Simulation summary

r²SCAN+U run on InCo4BaO7 (space group P1, triclinic) finished: elastic constant C11 = 189 GPa, elastic constant C12 = 113 GPa, elastic constant C13 = 96.0 GPa, elastic constant C22 = 190 GPa, elastic constant C23 = 96.2 GPa, elastic constant C33 = 195 GPa
r²SCAN+rVV10 run on La2AgInSe5 (space group Cmc21) finished: centre of gravity of the occupied In 5s states with respect to the top of the valence band = -6.27 eV, electron occupation of the 5p subshell per indium atom = 1.7, electron occupation of the 4p subshell per selenium atom = 4.6, centre of gravity of the occupied Se 4p states with respect to the top of the valence band = -2.29 eV
r²SCAN+U run on Ti3Mn3Te2O16 (space group Cm, monoclinic) finished: density of states effective mass for electrons = 8.3 m_0, Nc at room temperature = 6e+20 per cm³, gap to the next-higher conduction band in the same spin channel = 0.66 eV, energy separation to the opposite-spin conduction band minimum = 0.01 eV, mh = 5.7 m_0, hole DOS effective mass = 5.7 m_0
r²SCAN+rVV10 shifted to the HSE06 gap run on MgSiSe3 (space group P21/c, monoclinic) finished: direct absorption onset at α = 1 μm⁻¹ = 3.17 eV, theoretical absorption onset energy minus bandgap = 0.40 eV, direct absorption onset at α = 10 μm⁻¹ = 3.45 eV, absorption coefficient at 589 nm from direct transitions = 0.00 per μm, ideal solar cell efficiency for a 0.5 μm thick absorber with direct absorption only = 3.3 %
HSE06 run on Nb2Te6I (space group P21/c, monoclinic) finished: theoretical energy gap = 1.03 eV
r²SCAN+rVV10 run on MoNb2Se4S2 (space group R3m, rhombohedral) finished: mean Bader charge on niobium atoms = 1.49 e, mean Bader charge on molybdenum atoms = 1.37 e, mean Bader charge on selenium atoms = -0.74 e, mean Bader charge on sulfur atoms = -0.69 e
r²SCAN run on Pd3CuAl4 (space group P4/mmm) finished: dNN(Cu–Al) = 2.59 angstrom, dNN(Pd–Al) = 2.61 angstrom
r²SCAN+rVV10 shifted to the HSE06 gap run on C10H7F3N2O2 (space group P21, monoclinic) finished: long-wavelength refractive index = 1.64, ε∞ = 2.70, real part of the complex refractive index at 589 nm = 1.67, optical birefringence (λ → ∞) = 0.281, Δn(589 nm) = 0.308, V-number = 31
r²SCAN run on Ba2ZnSi (space group Amm2) finished: bulk resistivity times mean free path along the axis where the product is largest = 330 ×10⁻¹⁶ Ω m²
r²SCAN+rVV10 run on RhMn2S6 (space group C2/m, monoclinic) finished: mean Bader charge on manganese atoms = 1.32 e, mean Bader charge on rhodium atoms = 0.63 e, mean Bader charge on sulfur atoms = -0.54 e
r²SCAN run on Al4Ga3Nb2 (space group C2/m, monoclinic) finished: bulk resistivity times mean free path along the axis where the product is largest = 29.7 ×10⁻¹⁶ Ω m²
r²SCAN run on SnSr2O4 (space group Pbam, orthorhombic) finished: V/N = 14.8 A^3/atom
r²SCAN run on SrCaNi2As2 (space group P-3m1) finished: E_f = -0.89 eV atom⁻¹
HSE06 run on Na3C2O6 (space group Pnnm, orthorhombic) finished: theoretical energy gap = 0.00 eV
r²SCAN+rVV10 shifted to the HSE06 gap run on SnAlInF6 (space group Cm, monoclinic) finished: long-wavelength refractive index = 1.78, ε∞ = 3.16, real part of the complex refractive index at 589 nm = 1.83, optical birefringence (λ → ∞) = 0.050, Δn(589 nm) = 0.060, V-number = 21
r²SCAN run on Zr2VZn (space group P4/mmm) finished: dNN(Zr–Zn) = 2.90 angstrom, dNN(Zr–V) = 2.92 angstrom